Computed values

transition-state theory on rev-vdW-DF2//r2SCAN+rVV10 (no better than guessing on published processes) predicts that the initial uptake of tetrakis(ethylmethylamido)hafnium after the inhibitor pyridine (100 Pa; a full layer wherever it stays) on clean copper (111) versus OH-terminated amorphous SiO₂ (4.1 OH/nm²) (gas-phase precursor at a pressure of 10 Pa) (remark: this method missed its lab check on sticking probabilities; first steps on ideal surfaces, not a film's selectivity; one patch of a glass that a learned potential made; the slab has a lower form; this approach missed its lab check on selectivity; uptake on Cu(111) is rough; uptake on SiO2 may be too high) has a log10 of the ratio of the uptake rate on Cu(111) to that on SiO₂ at 150 °C of 0.0, a log10 of the ratio of the uptake rate on Cu(111) to that on SiO₂ at 250 °C of -0.4 and a log10 of the ratio of the uptake rate on Cu(111) to that on SiO₂ at 350 °C of -1.5.